C₆H₅PO₃ (P2₁/m) (pressurized to 1 GPa) was studied in DFT (LDA), where its direction-averaged hole mass mh (harmonic mean) equals 3.026 m0. Within MS1, KAuH₃ (I4/mmm) is found to have a direction-averaged hole mass mh (harmonic mean) of 0.323 m0. Within DFT (r2SCAN), Mg3Cd2HgSe6 (P3m1) is found to have a direction-averaged hole mass mh (harmonic mean) of 0.373 m0. SnSiO4 (P312) (-3% biaxial strain in the (0001) plane) was studied in SCAN+rVV10, where its direction-averaged hole mass mh (harmonic mean) equals 1.069 m0. Within DFT (LDA), SrW₂Se₆ (C2/m) is found to have a direction-averaged hole mass mh (harmonic mean) of 0.562 m0. Within DFT (LDA), wurtzite AlP (P63mc) (-2.25% biaxial strain in the (0001) plane, other dimensions held) is found to have a direction-averaged hole mass mh (harmonic mean) of 0.448 m0, a total energy per atom referenced to zero strain of 14.92 meV atom⁻¹ and an average in-plane stress (tensile positive) of -5.432 GPa. Al₃Ga₃S₆TeSe₂ (Cm) (+3% (001) biaxial strain) was studied in r2SCAN+rVV10, where its direction-averaged hole mass mh (harmonic mean) equals 0.861 m0. Rb₂AgBr₇ (I4/mmm) was studied in vdW-DF-C09, where its direction-averaged hole mass mh (harmonic mean) equals 0.862 m0. Within rev-vdW-DF2, CdI2-type nickel dioxide (sheared by +3.38% between the [112̄0] and [11̄00] axes) (remark: doubtful) is found to have a direction-averaged hole mass mh (harmonic mean) of 3.068 m0. CaMgPH (R3̄m) (-1% (0001) biaxial strain) was studied in DFT-PBEsol, where its direction-averaged hole mass mh (harmonic mean) equals 0.350 m0, its total energy per atom referenced to zero strain equals 1.594 meV atom⁻¹ and its average in-plane stress (tensile positive) equals -1.353 GPa. Within DFT (LDA), Rb₄ZrTiAs₄ (I222) is found to have a direction-averaged hole mass mh (harmonic mean) of 0.308 m0. C₈H₂₆Al₂N₄ (P1̄) (under biaxial strain of +2% in the (001) plane, other dimensions fixed) was studied in rVV10 (remark: doubtful), where its direction-averaged hole mass mh (harmonic mean) equals 3.236 m0. Within BEEF-vdW, Bi₂SbGaS₆ (R3m) (pressurized to 3 GPa) is found to have a direction-averaged hole mass mh (harmonic mean) of 0.448 m0. Within vdW-DF-cx, C₂H₃P (Cmc2₁) (lattice fixed to that of C₂H₃As) is found to have a direction-averaged hole mass mh (harmonic mean) of 2.349 m0. CaMg5Se6 (C2/m) (+1.6% biaxial strain in the (100) plane) was studied in WC, where its direction-averaged hole mass mh (harmonic mean) equals 0.356 m0, its total energy per atom referenced to zero strain equals 4.243 meV atom⁻¹ and its average in-plane stress (tensile positive) equals 1.924 GPa. Within DFT (r2SCAN), LiGaSnSe₄ (Aem2) (remark: doubtful) is found to have a direction-averaged hole mass mh (harmonic mean) of 0.916 m0. Within DFT-PBEsol, KRbCd₂Ir₂Cl₁₂ (C2) (+1% axial strain in the [100] direction) (remark: doubtful) is found to have a direction-averaged hole mass mh (harmonic mean) of 2.816 m0. C20H19NO4 (P-1) was studied in rVV10 (remark: doubtful), where its direction-averaged hole mass mh (harmonic mean) equals 4.681 m0. Pb₅S₂SeTe₂ (I4mm) (pressurized to 2 GPa) was studied in DFT (LDA), where its direction-averaged hole mass mh (harmonic mean) equals 0.207 m0. KNaNpCl₆ (Cm) was studied in hybrid DFT (HSE06) (remark: doubtful), where its direction-averaged hole mass mh (harmonic mean) equals 4.356 m0. Ag2InBS4 (I-4) was studied in AM05, where its direction-averaged hole mass mh (harmonic mean) equals 0.762 m0. Li₁₀SiP₂Se₁₂ (P4₂mc) (+1% axial strain in the [100] direction) was studied in r2SCAN+D3(BJ) (remark: doubtful), where its direction-averaged hole mass mh (harmonic mean) equals 2.222 m0. C₈H₁₀P₂ (P2₁/c) (pressurized to 1 GPa) was studied in r2SCAN+D3(BJ)-ATM (remark: doubtful), where its direction-averaged hole mass mh (harmonic mean) equals 2.983 m0. chloroform (CHCl₃) (P6₃) (pressurized to 8 GPa) was studied in DFT (LDA) (remark: doubtful), where its direction-averaged hole mass mh (harmonic mean) equals 2.404 m0.